interstitial oxygen in a stack of amorphous HfO2 sandwiched between TiN(111) electrodes with 5.2 more O atoms per nm², 1.3 angstrom from the electrode's outer atomic plane at interface no. 2, 8.6×10¹³ per square centimetre by PBEsol (remark: one site in one model; the defect moves or rebonds away from this site; includes a wider rearrangement of the stack; the oxide holds a little charge at the Fermi level; only its sign was checked against measurements) => change in electron barrier height, ΔΦ_B,n (positive = higher EWF) 0.34 eV
N vacancy in a stack of monoclinic ZrO2(010) between TiN(001) electrodes with 5.5 more O per nm², N = 9.2×10¹³ cm⁻², inside the electrode at 4.3 Å from interface 1, first shell of 6 Ti by LAK (remark: one site in one model; only its sign was checked against measurements) => change in electron barrier height, ΔΦ_B,n (positive = higher EWF) 0.01 eV
N-for-O substitution in a metal-insulator-metal structure of orthorhombic Hf0.5Zr0.5O2 with TiN(111) contacts, interface #1, 1.1 Å from the electrode's outermost atomic layer, first shell of 3 Ti and 1 Zr, 6.3×10¹³/cm² by r2SCAN (remark: one site in one model; the oxide holds a little charge at the Fermi level; only its sign was checked against measurements) => change in electron barrier height, ΔΦ_B,n (positive = higher EWF) -0.01 eV
La substituting for Al in a stack of amorphous Al2O3 sandwiched between Mo(110) electrodes, with 6.2 nm⁻² of excess O, interface 1, 2.4 Å from the electrode's outer plane, site bound to 5 O, 8.9×10¹³ /cm² by r2SCAN (remark: one site in one model; only its sign was checked against measurements) => change in electron barrier height, ΔΦ_B,n (positive = higher EWF) 0.03 eV